Computed values

With r²SCAN+rVV10, we obtain for C₁₃H₁₇ClN₄O₃ (P1̄, no. 2) a V_zz(Cl) of 3.53 ×10²¹ V/m², an asymmetry parameter of the electric field gradient at Cl of 0.38, a Cl NQCC (absolute value) of 6.98 MHz and a highest Cl NQR frequency of 3.57 MHz.

With r²SCAN, we obtain for the 189Os Mössbauer spectrum of MgZn2-type Os₂Zr an average isomer shift relative to a ¹⁸⁹Ir source of -1.35 mm/s.

With r²SCAN, we obtain for CrSc₃S₆ (R3̄, no. 148) a V_zz(Cr) of -0.69 ×10²¹ V/m², an asymmetry parameter of the electric field gradient at Cr of 0.00, a Cr NQCC (absolute value) of 2.49 MHz, a highest Cr NQR frequency of 1.24 MHz, a V_zz(S) of 5.17 ×10²¹ V/m² and an asymmetry parameter of the electric field gradient at S of 0.40.

Calculations on TiULi₂S₄ (P2/m, no. 10) with r²SCAN yield a volume of 18.8 Å^3/atom.

With r²SCAN, we obtain for InAuCa₄ (P2₁/m, no. 11) a 400–700 nm absorption cross section per volume of a sphere in water in the small-particle limit of 41 μm²/μm³ and a 700–1350 nm absorption cross section per volume of a sphere in water in the small-particle limit of 6.4 μm²/μm³.

With r²SCAN, we obtain for GaCuAu₂ (Fm3̄m, no. 225) an elastic stiffness constant C11 of 145 GPa, an elastic stiffness constant C12 of 142 GPa and an elastic stiffness constant C44 of 47.1 GPa.

With r²SCAN+U, we obtain for CoCrP₂O₈ (P2₁/m, no. 11) an avg. Bader vol. (Co) of 8.0 Å^3, an avg. Bader vol. (Cr) of 7.9 Å^3, an avg. Bader vol. (P) of 2.7 Å^3 and an avg. Bader vol. (O) of 13.7 Å^3.

Calculations on Bi₂CoZr₄ (I4/mcm, no. 140) with r²SCAN yield an elastic stiffness constant C11 of 146 GPa, an elastic stiffness constant C12 of 47.3 GPa, an elastic stiffness constant C13 of 51.3 GPa, an elastic stiffness constant C33 of 178 GPa, an elastic stiffness constant C44 of 45.2 GPa and an elastic stiffness constant C66 of 58.2 GPa.

Calculations on PtV₂Nb (Ama2, no. 40) with r²SCAN yield a volume scaling exponent of the magnetic moment of 3.41 and a bulk modulus of elasticity of 207 GPa.

Calculations on natrochalcite-type Mo₂Co₂NaO₁₀H₃ with r²SCAN+U yield an electron effective mass along a direction 11° from [001] of 3.9 m_0, an electron effective mass m* along a direction tilted 11° from the reciprocal axis a* of 7.8 m_0 and an electron effective mass along [010] of 9.3 m_0.

Calculations on In₃Ba₉N₂ (P3̄m1, no. 164) with r²SCAN yield a volume scaling exponent of the magnetic moment of 1.27 and a bulk modulus of elasticity of 21.2 GPa.

Calculations on PuAgKTeSe₂ (P2₁/m, no. 11) with r²SCAN+rVV10 yield an Ag 4d contribution to N(E_F) in states per eV per Ag atom of 0.063, a Pu 6d contribution to N(E_F) in states per eV per Pu atom of 0.063, a Pu 5f contribution to N(E_F) in states per eV per Pu atom of 2.08, a Te 5s contribution to N(E_F) in states per eV per Te atom of 0.002, a Te 5p contribution to N(E_F) in states per eV per Te atom of 0.30 and a Se 4p contribution to N(E_F) in states per eV per Se atom of 0.040.

Calculations on AlSrGe (P6₃/mmc, no. 194) with r²SCAN yield a plasma frequency of 3.03 eV, an rms Fermi velocity ⟨v_F²⟩^(1/2) of 4.40 ×10⁵ m/s, a ρ_0 × λ of 24.7 ×10⁻¹⁶ Ω m², a minimum plasma frequency of 2.91 eV, a largest principal plasma frequency of 3.25 eV and a product of resistivity and electron mean free path along the most favourable axis of 23.8 ×10⁻¹⁶ Ω m².

Calculations on CuRuYLa (F4̄3m, no. 216) with r²SCAN yield an interband part of Im ε(ω) at a photon energy of 3 eV of 15 and an interband part of Im ε(ω) at a photon energy of 5 eV of 7.0.

With r²SCAN, we obtain for Au₄PtLa (R3m, no. 160) a ΔH_f of -0.62 eV per atom.

Calculations on ScMnPdPt (F-43m) with r²SCAN yield a closest Mn–Pd contact distance of 2.77 Å, a closest Mn–Pt contact distance of 2.77 Å and a closest Sc–Pd contact distance of 2.77 Å.